Computed values

PBEsol predicts that monoclinic HfO$_2$ of space group P21/c doped with Y at a 6.25% cation-site fraction and H at a 3.12% anion-site fraction (relaxed lattice parameters and positions (zero stress), one Hf$_{30}$Y$_2$O$_{62}$H$_2$ SQS, no configurational averaging) (remark: not checked against measurements) has an orientationally averaged ε$_∞$ of 4.91.
HSE06 gives polar orthorhombic (Pca21) Hf$_{0.25}$Zr$_{0.75}$O$_2$ with Ti on 6.25% of the cation sites (relaxed lattice parameters and positions (zero stress), one Zr$_{23}$Hf$_7$Ti$_2$O$_{64}$ SQS, no configurational averaging) (remark: not checked against measurements) an orientationally averaged ε$_∞$ of 4.69.
HSE06 gives tetragonal (P42/nmc) Hf$_{0.5}$Zr$_{0.5}$O$_2$:Ag with Ag at a cation-site fraction of 6.25% and compensating V_O at an O-site fraction of 4.69% (relaxed lattice parameters and positions (zero stress), one Hf$_{15}$Zr$_{15}$Ag$_2$O$_{61}$ SQS, no configurational averaging) (remark: not checked against measurements; the tetragonal cell is distorted, and is tetragonal only on average) an orientationally averaged ε$_∞$ of 4.49.
PBEsol predicts that polar orthorhombic (Pca21) HfO2 with Sr on 3.12% of the cation sites and Mo on 3.12% of the cation sites (stress-free, one quasi-random Hf30SrMoO64 cell) (remark: not checked against measurements) has an orientationally averaged ε$_∞$ of 5.27.